DFT results

Crystal, Space group, Case, Functional, Remark, Result
tellurium-doped silicon (Fd-3m) with a substitutional dopant concentration of 7.7×10²⁰ cm⁻³ (1.56 at.%), -, "periodically doped with neutral impurities, r2SCAN cell parameters from before doping, excluding SOC", r2SCAN meta-GGA, not checked against measurements, "E_V(doped) − E_V(undoped) with the host cores aligned -0.090 eV; valence-band-edge spectral weight after doping 98 %; Te share of the VB edge 2.8 %; shift of the conduction band minimum on doping, referenced to the host atomic cores -0.172 eV; conduction-band-edge spectral weight after doping 83 %; fraction of the conduction band edge state on tellurium 9.1 %"
gas-phase reaction Si(NMe2)3(NiPr2) → SiH(NMe2)3 + iPrN=CMe2, -, -, ωB97M(2)//PBE0-D3(BJ), not checked against measurements, reaction enthalpy at 298 K 120.6 kJ mol⁻¹
amorphous Si3N4 with 4.3 NH2 and 4.3 NH per nm², -, "reaction C2H2N3* + H2 → triazole + H* at a full inhibitor layer of 1,2,4-triazole (bound by triazole + NH2* → C2H2N3* + NH3; 3.4 per nm²), 1.16 nm² cell", ωB97M-V//r²SCAN+rVV10, r2SCAN+rVV10 missed its lab check on layers' densities and losses; its edge-sharing tetrahedra may be unusually reactive; one patch of a glass that a learned potential made; the slab has a lower form, reaction barrier from the adsorbed state 3.35 eV; ΔE_TS (vs. separated reactants) 3.21 eV; ΔE_r for non-interacting reactants going to non-interacting products 0.93 eV
isolated neutral Ti–Br atom pair, -, "lowest-energy electronic solution found, vs. two non-interacting atoms", scalar-relativistic ωB97M-V, not checked against measurements, interaction energy ΔE_int at 0.25 Å 8271.2 eV; interaction energy ΔE_int at 0.3 Å 5400.9 eV; interaction energy ΔE_int at 0.35 Å 3741.8 eV; interaction energy ΔE_int at 0.4 Å 2614.4 eV; interaction energy ΔE_int at 0.45 Å 1828.5 eV; interaction energy ΔE_int at 0.5 Å 1317.7 eV
"antipolar orthorhombic (Pbca) Hf0.5Zr0.5O2 doped with 6.25 cat.% Al, charge-compensated by oxygen vacancies on 1.56% of the O sites", -, "on a (111) polar-phase template at +2% epitaxial strain, in its own energetically favored orientation, one Hf15Zr15Al2O63 quasirandom configuration", r²SCAN+rVV10, not checked against measurements, calculated band gap (counting any defect levels) 4.27 eV
gaseous FeO(OH)⁻, -, anion of: hydroxooxoiron, ωB97M-V//ωB97X-D3(BJ), -, ground-state spin multiplicity (2S + 1) 5
gaseous SiF2(NHMe)⁺, -, "singlet, cation of: difluoro(methylamido)silicon", ωB97X-D3(BJ), -, zero-point energy E_ZP 1.703 eV
L12 TiIr3, "Pm-3m, cubic", -, r²SCAN + Boltzmann transport, this method missed its lab check, ρ_ph(295 K) 12.6 micro-ohm cm; ρ_ph(373 K) 16.1 micro-ohm cm; ρ_ph(673 K) 28.8 micro-ohm cm